DFT results

Crystal & Symmetry & Case & Functional & Remark & Result \\
\hline
LiRuIn2 & F-43m & - & r2SCAN meta-GGA & - & formation energy 0.11 eV per atom \\
SnP$_{2}$S$_{6}$ & R3 & - & r2SCAN+rVV10 & - & lowest optical vibration at Γ 97 cm⁻¹; highest vibration at Γ, with the longitudinal shift 597 cm⁻¹ \\
Li$_{2}$SrCd$_{3}$ & P6/mmm & - & r2SCAN meta-GGA & - & density 5.12 g/cm³; energy above competing phases 33 meV/atom; cohesive energy 1.62 eV/atom; states at Fermi level 0.61 per eV per atom \\
CaBO$_{2}$(OH) & P2$_{1}$ & - & r2SCAN meta-GGA & without LO-TO splitting & highest zone-center phonon frequency 3583 cm⁻¹ \\
Ba$_{4}$HgGa & P4/mmm & - & r2SCAN meta-GGA & - & formation energy -0.38 eV per atom \\
BaZnO2 & P3121 & - & r2SCAN, averaged at 300 K & - & mean hole mass 4.02 mₑ \\
lithium tetrafluoroaluminate (LiAlF$_{4}$) & P2$_{1}$/c & temperature: 300 & Boltzmann equation in PET-MAD, on a structure that the potential relaxed and DFT didn't & - & mean lattice thermal conductivity at 300 K by the Boltzmann equation in a learned potential 6.29 W/(m K); lattice thermal conductivity in its best direction at 300 K by the Boltzmann equation in a learned potential 9.43 W/(m K); lattice thermal conductivity in its worst direction at 300 K by the Boltzmann equation in a learned potential 3.25 W/(m K); ratio of the best direction's lattice thermal conductivity to the worst's at 300 K by the Boltzmann equation in a learned potential 2.90; mean lattice thermal conductivity with one isotope of each element at 300 K by the Boltzmann equation in a learned potential 6.32 W/(m K); mean width of the phonons, as a share of their frequency, at 300 K by the Boltzmann equation in a learned potential 2.5 % \\
Hg$_{9}$O & R$\bar{3}$m & - & r2SCAN+rVV10 & - & density 13.07 g/cm³; energy above competing phases 59 meV/atom; cohesive energy 0.99 eV/atom; states at Fermi level 0.29 per eV per atom \\
Ca2Ga2O2Se3 & P-3m1 & - & optB86b-vdW & - & density 4.31 g/cm³; energy above competing phases 29 meV/atom; states at Fermi level 0.04 per eV per atom \\
NaZnP & P4/nmm & - & HSE06 hybrid DFT & - & calculated least direct gap 1.81 eV \\
Na2SnTeO6 & R-3 & - & a calculation of effective masses (r2SCAN on HSE06's structure, without spin-orbit coupling) & - & mean hole mass 3.05 mₑ; density-of-states mass of the electrons 0.47 mₑ; electron mass in the lightest direction 0.38 mₑ; electron mass in the heaviest direction 0.53 mₑ; electrons' distance to the next band at their edge 5.00 eV; density-of-states mass of the holes 5.79 mₑ \\
Li$_{2}$Mg$_{5}$Ge$_{2}$Te$_{8}$ & P$\bar{3}$m1 & - & r2SCAN, of the electrons alone, at long wavelengths & - & birefringence 0.342; refractive index 3.254 \\